Computed values

| crystal | space group | system | method | remark | result |
|---|---|---|---|---|---|
| Ba3Zr2HfO9 | P4/mmm, #123 | - | DFT-r2SCAN | - | average volume per atom 14.7 Å³ per atom |
| InAlPAs | Pmm2, #25 | +1% uniaxial strain parallel to [001] | DFT-PBEsol | - | maximum distance from As to its first-shell neighbors 2.604 Å; average transverse strain -0.340 % |
| Pb2TiSnO6 | Pmm2, #25 | (010) plane strained biaxially by +1% | vdW-DF-cx | - | direction-averaged hole mass m_h (harmonic mean) 0.611 m_e |
| MnP-type FeP | Pnma | +3% biaxial strain in the (001) plane | DFT-PBEsol | - | maximum distance from P to its first-shell neighbors 2.652 Å; strain along the (001) plane normal -1.938 % |
| MoAl2 | I41/amd | at 4 GPa | RPBE | - | DOS within ~0.4 eV of E_F 0.762 states/eV per atom |
| La2CoGeO6 | P4/mmm, #123 | - | DFT-PBEsol | - | density 7.425 g/cm³; ⟨d_NN⟩ 2.027 Å; a-axis lattice constant 3.807 Å; lattice parameter c 7.798 Å; mean distance between the germanium site and the 6 closest atoms 1.883 Å |
| WSiO4 | I-4m2 | - | MACE-MPA-0 (machine-learned potential) | - | lowest zone-center optical phonon frequency (negative if imaginary) -36.51 cm⁻¹ |
| CrNbS4 | - | 2D slab | DFT-PBE | not the ground state | ⟨d_NN⟩ 2.398 Å; out-of-plane distance between the outermost atoms 2.976 Å; a-axis lattice constant 3.399 Å; b 5.749 Å; mean distance between the sulfur site and the 3 closest atoms 2.427 Å |